Simulation summary

hexagonal Au$_3$Ag$_2$In in P-6m2
functional: HSEsol
density of states within about 0.2 eV of the Fermi level: 0.237 states/eV per atom

orthorhombic WInO$_4$ in Cmmm
functional: HSE06
remark: doubtful: the k-mesh, or the interpolation on it, may be too coarse
density of states within about 0.2 eV of the Fermi level: 0.096 states/eV per atom

orthorhombic Ta$_4$Nb$_4$MnFe in Cmmm
functional: vdW-DF-cx
density of states within about 0.2 eV of the Fermi level: 0.786 states/eV per atom

AlB3As4 in R3m, at 4 GPa
functional: GFN1-xTB (tight binding)
density of states within about 0.2 eV of the Fermi level: 0.063 states/eV per atom